Computed values

cobalt substituted on a Ti site at the CSL interface between C54-type TiSi2(001) and Ta-terminated WC-type TaN(0001), 1 solute atom/1.38 nm², supercell matching 7:19 surface cells, rotation θ = 4.2°, ε(TaN) = -1.2%, -1.8%, with a < b < c / DFT (r2SCAN) (remark: not checked against measurements; an idealized interface, with no sites tried inside the TaN; may depend strongly on the coverage; the host has moments that may be an artifact) / solute segregation energy to the energetically preferred site from a substitutional site in bulk TiSi2 (negative if bound): -1.82 eV
Ru substituting for Ti at the coincidence interface of C54 TiSi2(001) with Si-terminated 3C-SiC(111), substituting for Ti 1.5 Å from the interface plane, one solute atom per 0.59 nm², matched at 3:7 surface cells, rotated by 10.7°, SiC strained by 1.6% and 1%, with a the shortest axis and c the longest / DFT (r2SCAN) (remark: not checked against measurements; an idealized interface, with no sites tried inside the SiC) / segregation energy from substitutional solution in the TiSi2 bulk (negative when the solute is bound): 0.00 eV
tin substituted for titanium at the (113) twin boundary in C54-structured TiSi2, 1 solute atom per 0.72 nm², axes chosen with a < b < c / DFT (r2SCAN) (remark: not checked against measurements; the solute relaxes over 1 Å off that site) / solute segregation energy to the energetically preferred site from a substitutional site in bulk TiSi2 (negative if bound): -2.07 eV